Task: estimate the HSE06 result for C on the N site complexed with the O interstitial in β-Si$_3$N$_4$ (charge +2, spin 1/2, on the N site with 3 Si at a mean 1.73 Å, about C1 symmetry, nucleus: Si with 3 N at 1.67 to 1.70 Å and 1 O at 1.78 Å, 2.62 Å from the atom with the most spin).
Answer: net spin on the atom (in its Voronoi cell) 0.011 electrons, net s spin on the atom (in its PAW sphere) 0.003 electrons, net p spin on the atom (in its PAW sphere) 0.006 electrons and net d spin on the atom (in its PAW sphere) 0.003 electrons